Simulation summary

Task: estimate the harmonic transition-state theory on rev-vdW-DF2 result for the dissociation of adsorbed SiH3N(CH3)2 into adsorbed N(CH3)2 and SiH3 on Si-terminated TaSi2(10-12) with 7.9 preadsorbed Cl atoms per nm² (slab area 1.53 × 10⁻¹⁴ cm² per cell) (remark: this method missed its lab check on clean surfaces' barriers; the layer has a lower arrangement that the search missed; the surface itself rearranges; the layer rearranges into a higher form than its reference, and a lower one may exist; may include a further rebuilding of the surface; any barrier to entering the layer is left out; may be too fast, as any rise to the separated fragments isn't counted).
Answer: log10 of the reactive uptake coefficient at 300 °C, excluding site blocking by the layer -6.3

Task: estimate the HSE06 on r2SCAN geometries result for an In atom (bonded to 6 O; 3.85 Å from the defect) at an O vacancy holding one H (charge -1; as H on metal; the missing O was bonded to 4 In; nearest metals In at 2.2 Å, In at 2.3 Å, In at 2.5 Å, In at 2.6 Å and Ga at 3.5 Å) in a-In–Ga–Zn–O with cation ratio In:Ga:Zn = 3:1:1 (remark: such values missed their lab check, which had only other elements; a learned potential made the glass; it may ionize in a larger cell; metals trap two of the electrons, and in HSE06 such forms are almost never as stable as charge +1; the sign means little, as η is near 1).
Answer: quadrupole coupling constant C_Q of ¹¹⁵In 207 MHz

Q: What does transition-state theory on RPBE//r2SCAN+rVV10 give for the etch step (*Ge)(*GeH)2Ge(NH2) + HCl(g) → (*Ge)(*GeH)GeCl(NH2) + *GeH2 (HCl breaking the Ge-Ge chain bond) on hydrogen-terminated germanium (110) with one Ge-H bond per top-layer atom (simulation box with 1.36 nm² in-plane area) (remark: r2SCAN+rVV10 missed its lab check on barriers; a higher saddle may lie on the way)?
A: The log₁₀ of the barrier-crossing rate (s⁻¹ per free site) from the gas phase at 25 °C and 1 Torr is -26.7, the log₁₀ of the barrier-crossing rate (s⁻¹ per free site) from the gas phase at 250 °C and 1 Torr is -14.1 and the log₁₀ of the barrier-crossing rate (s⁻¹ per free site) from the gas phase at 600 °C and 1 Torr is -7.3.

Task: estimate the HSE06 hybrid DFT result for the (V(O) + Nb(Zr)) complex in baddeleyite (zirconium oxide) (charge 0, spin 1/2, on the O site with 4 Zr at a mean 2.21 Å, about C1 symmetry, nucleus: Zr with 6 O at 2.04 to 2.25 Å, 3.46 Å from the atom with the most spin) (remark: not checked against measurements).
Answer: C_Q(⁹¹Zr) -42.2 MHz and asymmetry parameter of the electric-field-gradient (EFG) tensor 0.10

Task: estimate the r2SCAN meta-GGA result for an O atom (bonded to 3 Ga; 2.68 Å from the defect) at an O vacancy with one H 6.8 Å away (charge +1; as H on metal; the missing O was bonded to 2 In, 1 Ga and 1 Zn; the metals nearest to the vacant site are Zn at 1.9 Å, In at 1.9 Å, Ga at 2.3 Å, In at 2.5 Å and In at 3.4 Å) in a-In–Ga–Zn–O with cation ratio In:Ga:Zn = 3:2:1 (remark: such values missed their lab check; a learned potential made the glass; includes a lasting rearrangement of the glass).
Answer: ¹⁷O NMR quadrupolar coupling parameter C_Q 5.53 MHz and EFG tensor asymmetry 0.42

Q: What does HSE06 on r2SCAN geometries give for an O atom (bonded to 2 In and 1 Zn; 2.52 Å from the defect) at an O vacancy holding one H (charge -1; as H on metal; the missing O was bonded to 3 In and 1 Ga; nearest metals Ga at 1.8 Å, In at 2.2 Å, In at 2.4 Å, In at 2.5 Å and Ga at 3.4 Å) in amorphous In-Ga-Zn oxide (In:Ga:Zn = 2:1:2) (remark: such values missed their lab check; a learned potential made the glass; it may ionize in a larger cell; metals trap two of the electrons, and in HSE06 such forms are almost never as stable as charge +1)?
A: The ¹⁷O NMR quadrupolar coupling parameter C_Q is 4.66 MHz.

Task: estimate the HISS result for the (Mg(Si) + Mg(Si)) complex in 4H-silicon carbide (on two quasi-cubic Si lattice sites, total spin moment 2 μB in the -2 charge state and 1 μB in the -3 charge state) (remark: the spin is unsure; the pair isn't bound at some charges; such values missed their lab check).
Answer: vertical luminescence energy for conduction-band electron capture, initial defect charge -2 1.50 eV, Franck-Condon photoionization energy for electron release from charge -3 2.43 eV, classical (Franck-Condon) emission energy for radiative hole capture at charge -3 1.25 eV and Franck-Condon photoionization energy for hole release from charge -2 2.18 eV

Q: What does LAK on r2SCAN geometries give for a Zn atom (bonded to 4 O; 3.66 Å from the defect) at an O vacancy (charge +2; the missing O was bonded to 1 Ga and 3 Zn; nearest metals Zn at 2.0 Å, Zn at 2.1 Å, Zn at 2.1 Å, Ga at 2.5 Å and Zn at 3.2 Å) in a-In–Ga–Zn–O with cation ratio In:Ga:Zn = 1:3:6 (remark: such values missed their lab check; a learned potential made the glass)?
A: The C_Q(⁶⁷Zn) is 23.6 MHz.

Task: estimate the r2SCAN on r2SCAN+rVV10 geometries result for an In atom (bonded to 3 C, and to O of the surface) of intact adsorbed InMe3 on OH/H-terminated AlN(10-10) (one OH on each top-layer Al, one H on each top-layer N) (adsorbate coverage of 1.08 per nm²) (remark: the surface is metastable, as it has a lower form).
Answer: net Bader charge of the indium atom in the ground state 1.28 e, final-state Bader charge of In, including the core-hole charge 1.65 e and Bader electrons gained by the adsorbate upon core-hole creation (overestimates the charge transfer) 0.11

Q: What does DD-r2SCAN give for the (H(i) + Ta(Hf)) complex in monoclinic hafnium dioxide (space group P2_1/c) (spin-polarized, total moment 1 μB at charge state +1 and 0 μB at charge state 0, not the lowest-energy structure but a metastable one at charge state +1) (remark: one charge is never the lowest (negative U); a lower electronic state was found; the host also self-traps holes; such values missed their lab check)?
A: The classical (Franck-Condon) emission energy for radiative hole capture at charge 0 is 1.13 eV.

Task: estimate the rev-vdW-DF2 result for the reaction Al(CH3CH(CH2)CH3)(hfac)* → Al(CH3CH(CH2)CH3)* + hfac* on Al/Cu-terminated θ-CuAl2(101) (hfac: hexafluoroacetylacetonate) (remark: this method missed its lab check; the saddle has no imaginary mode on a rigid slab).
Answer: E_a from the adsorbed reactant 1.33 eV

Task: estimate the r2SCAN on r2SCAN+rVV10 geometries result for a surface O atom (bonded to H, Ga and In, and to Ga of the adsorbate; donating an H bond to O; 2.0 Å below the adsorbate-free surface's top heavy atom) beside the adsorbed product of the step O-H* + O-GaMe2* → (O)2GaMe* + CH4 (earlier: GaMe3 binds at O-H and loses Me as CH4) on non-crystalline InGaZnO4 carrying 6.9 OH per nm² of surface (adsorbate coverage of 0.86 per nm²) (remark: one small patch, and a learned potential made the glass; the surface is metastable, as it has a lower form; the product may have lower forms).
Answer: net Bader charge of the oxygen atom in the ground state -1.35 e and final-state Bader charge of O, including the core-hole charge -0.88 e

Q: What does ωB97M-V/SMD//B3LYP-D4 give for the aqueous cleavage of the Si-N bond of Si(OH)F2-NHSiH3 (a cluster model of silicon nitride) by HF with HCl (3 further explicit waters, etchant at 1 mol/L, its parts already together, associative path) (remark: this method missed its lab check; no saddle was found, so a constrained structure stands in for it)?
A: The electronic energy of the silicon–nitrogen bond cleavage transition state (TS2) referenced to the infinitely separated reactants is -70.5 kJ/mol.

Task: estimate the HSE06 on r2SCAN geometries result for the recoil ejection of SiH from the surface of bare p(2×2) buckled-dimer (100) surface of silicon modified by adding 6.8 hydrogen atoms per square nanometer (entire SiH fragment knocked perpendicularly away from the surface, initially held by 3 Si–Si bonds with its Si atom 1.40 Å lower than the highest atom, lateral cell area 1.18 nm², 0 K) (remark: the same calculation in r2SCAN missed its lab check on differences between elements' cohesive energies).
Answer: energy cost of removing a neutral SiH group with both fragment and surface held rigid 7.18 eV

Task: estimate the PBEsol ΔSCF on r2SCAN+rVV10 geometries result for a C atom (bonded to H, 2 C and Co; one of 5 alike) of intact adsorbed CoCp(CO)2 on bare GaN(10-10) (coverage 1.01 per nm²) (remark: not checked against measurements).
Answer: core-level C 1s binding-energy shift (relative to C bonded to H, 2 C and Co in gaseous CoCp(CO)2) -0.82 eV

Q: What does DD-PBE0 on HSE06 geometries give for the (Ti(Si) + Si(N)) complex in beta-silicon nitride (space group P6_3/m) (charge +2, spin 3/2, on the N site with 3 Si at a mean 1.74 Å, about Cs symmetry, nucleus: Si with 4 N at 1.71 to 1.78 Å, 3.09 Å from the atom with the most spin, mean of 2 alike) (remark: the ground state is unsure)?
A: The spin density integrated over the atom's Voronoi cell is 0.009 electrons.